O5 Pb2 W1 in C2/c / SOGGA / conduction-band effective mass: 0.50 mₑ
Ag1 Na1 Te1 in F-43m / r²SCAN / conduction-band effective mass: 0.11 mₑ
Bi1 Li12 Sb3 in Pm-3m / TASK / conduction-band effective mass: 0.32 mₑ
Ag1 F4 La1 in P4/mmm / PBEsol+D3(BJ) / conduction-band effective mass: 0.52 mₑ
ordered Ba0.5Sr0.5SO4 in R-3 / r²SCAN+D3(BJ) / conduction-band effective mass: 0.48 mₑ
Ge2 O6 Sn1 in P-31m / r²SCAN+D3(BJ) / conduction-band effective mass: 0.23 mₑ
La2Al2TeSe3 in Pm / HSE06 / conduction-band effective mass: 0.62 mₑ
ordered SnSe1.5S0.5 in C2 / PBEsol / conduction-band effective mass: 0.19 mₑ
ordered Ba2Al0.5Ga1.5O5 in Fmm2 / r²SCAN+rVV10 / conduction-band effective mass: 0.25 mₑ
Ba1 Cd1 Sb2 Sr1 in Cm / PBEsol+D3(BJ) / conduction-band effective mass: 0.26 mₑ
B1 Ga3 N2 P2 in P-4m2 / r²SCAN / conduction-band effective mass: 0.19 mₑ
Sr2PtSe in P4/mmm / r²SCAN (remark: doubtful: two programs disagree under PBEsol) / conduction-band effective mass: 0.21 mₑ